Calculated properties

VLi2O2N (space group Cmcm)
functional: r2SCAN+rVV10
E_form: -2.03 eV per atom